compound & symmetry & system & functional & remark & result \\
\hline
Rh3P2 & C222 & Bi substituting for P, 1 in 12 & r²SCAN & - & substitution energy 1.72 eV \\
YCrO4F & C2/m & N substituting for O (site 1 of 3), 1 in 16 & r²SCAN & - & total spin moment per cell 1 μB; largest single-site spin moment (m_max) 0.590 μB \\
tetragonal intermetallic In3Sn & I4/mmm & (100) slab, 4.7 Å slab & GGA-PBEsol & - & work function 4.21 eV \\
rhombohedral HgSbAs & R3m & (11-20) slab, 5.8 Å slab & GGA-PBEsol & - & density of states within about 0.2 eV of the Fermi energy 0.128 states/eV per atom \\
YLuBiSbO8 & C2 & - & r²SCAN & - & formation energy per atom -2.38 eV/atom \\
orthorhombic calcium yttrium silver telluride (CaYAgTe3) & Cmcm & - & MACE-MPA-0 (machine-learned potential) & - & average volume per atom 29.8 Å^3/atom \\
stannite-type Cu2CdSnTe4 & - & iridium atom occupying a cadmium lattice site (IrCd), 1 out of 4 & optB86b-vdW & doubtful & total spin moment per cell 0.005 μB; largest single-site spin moment (m_max) 0.001 μB \\
tetragonal intermetallic Ta5Mo4Co & P4/mmm & (110) slab, 6.8 Å slab & r²SCAN & - & density of states within about 0.2 eV of the Fermi energy 0.896 states/eV per atom; spin polarization P close to the Fermi level -8.14 %; largest single-site spin moment (m_max) 1.661 μB \\
triclinic hafnium titanium molybdenum nitride (Hf2TiMo3N6) & P1 & neutral hafnium vacancy (VHf) (site 2 of 2), 36 atoms per supercell & r²SCAN & - & density of states within about 0.4 eV of the Fermi energy 0.354 states/eV per atom \\
tetragonal intermetallic Y3Pd2Al & P4/mmm & (110) slab, 9.8 Å slab & GGA-PBEsol & - & work function 3.33 eV \\
monoclinic indium gallium arsenide (In3Ga2As5) & C2 & (100) slab, 9.4 Å slab & HSE & doubtful: the cells may differ in a second way, such as a distortion that only some of them made, so their differences needn't come from the stated change & calculated lowest direct band-gap energy E_dir 1.496 eV \\
monoclinic BaSbAs2 & C2/m & neutral hydrogen interstitial defect (H_i), pure-element reservoirs, 32-atom supercell & GGA-PBEsol & - & defect formation enthalpy ΔHf 0.71 eV \\
trigonal HgGeS & P3m1 & - & PET-OMat-S (machine-learned potential) & - & wavenumber of the lowest-lying optical phonon at the Brillouin zone centre (negative if imaginary) 17.41 cm⁻¹ \\
MgY3Sc3Se8 & R-3m & neutral Sc-on-Se antisite (5-fold site), 30-atom cell, from the pure elements & PET-OMat-S (machine-learned potential) & - & defect formation enthalpy ΔHf 3.54 eV \\
monoclinic Mg2Cd3Se2Te3 & Cm & - & PET-MAD-S 1.6 (machine-learned potential) & - & average volume per atom 31.6 Å^3/atom \\
monoclinic titanium niobium silicide (TiNbSi4) & C2/m & (001) slab, 14.3 Å slab & r2SCAN+D3(BJ) & - & surface formation energy 2.00 J m⁻² \\